Calculated properties

the PtCuAl₄ (110) surface [Cmme, no. 67] (8.9 Å thick film) was studied in PET-MAD-S 1.6 (machine-learned potential), where its surface energy equals 1.3 J/m².

Within GGA-PBEsol, the GaP (110) surface (9.6 Å thick film) is found to have a mean distance to the nearest neighbour of 2.336 Å, a distance between the film's outermost nuclei of 8.102 Å and a shortest distance between two atoms of 2.317 Å.

VN [P6₃/mmc, no. 194] was studied in GGA-PBE, where its density of states within about 0.4 eV of the Fermi level equals 0.441 states/eV per atom.

Within vdW-DF-cx, a two-dimensional structure of W₂Se₃Te [C2/m, no. 12] (1 layer thick) (remark: doubtful) is found to have an electron affinity of 3.9 eV.

Within PET-OMAD-S (machine-learned potential), the (100) surface of NbAsP [C2/m] (11.9 Å film) is found to have a surface energy of 2.2 J/m².

Ni2CuAu5 [P2/m] was studied in PET-OMat-S (machine-learned potential), where its volume equals 16 Å³ per atom.

Within PW91, the Ba₂LaNbO₆ (010) surface [C2/m, no. 12] (6.1 Å thick film) is found to have an ionization potential of 4.6 eV.

ZnCd₃O₄ [P4̄3m, no. 215] was studied in MACE-MPA-0+D3(BJ) (machine-learned potential), where its highest zone-centre vibration of the computed cell equals 489.7 cm⁻¹ and its energy of mixing from ZnO and CdO in the F-43m structure equals 6.988 meV/atom.